DFT results

According to HSE06 ΔSCF on r²SCAN geometries, a Zn atom (neighbours O at 1.95, 2.11 and 2.23 Å; H at 1.73 Å; nearest metal Zn at 2.67 Å; 1.66 Å from the defect) at an O vacancy with one H 2.3 Å away (charge -1; as H on metal; the missing O was bonded to 1 Ga and 3 Zn; the metals nearest to the vacant site are Ga at 1.5 Å, Zn at 1.7 Å, Zn at 1.7 Å, Zn at 2.6 Å and In at 3.4 Å) in amorphous In-Ga-Zn oxide (In:Ga:Zn = 1:3:6) (remark: not checked against measurements; a learned potential made the glass; metals trap two of the electrons, and in HSE06 such forms are almost never as stable as charge +1; without the cell's charged background, about 0.2 eV higher per unit of positive charge) has a core-electron binding energy shift ΔCEBE of Zn 2p from the Zn mean in the defect-free film of 0.18 eV.

According to LAK ΔSCF on r²SCAN geometries, a Zn atom (neighbours O at 1.91, 1.99 and 2.06 Å; H at 1.63 Å; nearest metal Zn at 2.71 Å; 1.63 Å from the defect) at an O vacancy holding one H (charge -1; as H on metal; the missing O was bonded to 3 In and 1 Zn; nearest metals Zn at 2.1 Å, In at 2.3 Å, In at 2.5 Å, In at 2.5 Å and In at 2.8 Å) in amorphous InGaZnO4 of low density (5.53 g/cm³) (remark: not checked against measurements; a learned potential made the glass; it may ionize in a larger cell; metals trap two of the electrons, and in HSE06 such forms are almost never as stable as charge +1; without the cell's charged background, about 0.2 eV higher per unit of positive charge) has a core-electron binding energy shift ΔCEBE of Zn 2p from the Zn mean in the defect-free film of 0.27 eV.

According to LAK ΔSCF on r²SCAN geometries, a Zn atom (neighbours O at 1.96, 2.03, 2.09, 2.19 and 2.42 Å; nearest metal Zn at 2.79 Å) in a-GaZnO (Ga:Zn = 1:2) (defect-free, quenched sample 7) (remark: not checked against measurements; a learned potential made the glass) has a core-electron binding energy shift ΔCEBE of Zn 2p from the Zn mean in the defect-free film of 0.32 eV.

At the HSE06 ΔSCF on r²SCAN geometries level, a Zn atom (neighbours O at 1.95, 1.96, 2.01 and 2.06 Å; nearest metal Zn at 3.00 Å) in amorphous InGaZnO_x (In/Ga/Zn molar ratio 1/2/1) (defect-free, quenched sample 8) (remark: not checked against measurements; a learned potential made the glass) shows a core-electron binding energy shift ΔCEBE of Zn 2p from the Zn mean in the defect-free film of 0.19 eV.

According to PBEsol ΔSCF on r²SCAN geometries, the V_Se defect in ZnSe (charge +2, atom: Zn with 3 Se at 2.37 Å, 3.1 Å from the defect) (remark: such values missed their lab check, which had only other elements) has a Zn 2p BE shift vs. pristine crystal of 1.12 eV.

At the PBEsol ΔSCF on HSE06 geometries level, a Zn atom (bonded to 3 O at 1.85 to 1.99 Å; 3.9 Å from the defect's centre; 0.4 Å into the amorphous InGaZnO4 from the interface) at N on O's site with added H (charge +6; 3.7 Å into the amorphous InGaZnO4 from the interface) in a stack of amorphous Al2O3 on amorphous InGaZnO4 (remark: atoms' shifts narrowly missed their lab check; one small model of the interface; includes a wider rearrangement of the stack; an unsure alignment; atoms move off their sites) shows a Zn 2p binding energy shift relative to the average inside the defect-free amorphous InGaZnO4 of 1.82 eV, an initial-state component of the Zn 2p binding-energy shift, referenced to the average peak position inside the pristine a-InGaZnO4 of 1.79 eV and a final-state term in ΔEB(Zn 2p), taking the interior mean of the defect-free amorphous InGaZnO4 as zero of 0.03 eV.

According to LAK ΔSCF on r²SCAN geometries, a Zn atom (neighbours O at 1.91, 1.91 and 2.06 Å; H at 1.64 Å; nearest metal Ga at 3.01 Å; 1.64 Å from the defect) at an O vacancy with one H 2.6 Å away (charge -1; as H on metal; the missing O was bonded to 3 In and 1 Zn; the metals nearest to the vacant site are Ga at 1.7 Å, In at 1.7 Å, In at 2.5 Å, In at 2.9 Å and Zn at 3.2 Å) in amorphous InGaZnO_x (In/Ga/Zn molar ratio 4/1/1) (remark: not checked against measurements; a learned potential made the glass; metals trap two of the electrons, and in HSE06 such forms are almost never as stable as charge +1; without the cell's charged background, about 0.2 eV higher per unit of positive charge) has a core-electron binding energy shift ΔCEBE of Zn 2p from the Zn mean in the defect-free film of -0.41 eV.

According to PBEsol ΔSCF on HSE06 geometries, a Zn atom (bonded to 4 O at 1.91 to 2.07 Å; 2.3 Å from the defect's centre; 1.5 Å into the amorphous HfO2 from the interface) at an O vacancy (charge +2; 3.1 Å into the amorphous HfO2 from the interface) in a stack of amorphous HfO2 on amorphous InGaZn4O7 (remark: atoms' shifts narrowly missed their lab check; one small model of the interface; includes a wider rearrangement of the stack; includes this model's interface dipole) has a Zn 2p binding energy shift relative to the average inside the defect-free amorphous InGaZn4O7 of 0.27 eV, an initial-state component of the Zn 2p binding-energy shift, referenced to the average peak position inside the pristine a-InGaZn4O7 of 0.28 eV and a final-state term in ΔEB(Zn 2p), taking the interior mean of the defect-free amorphous InGaZn4O7 as zero of -0.01 eV.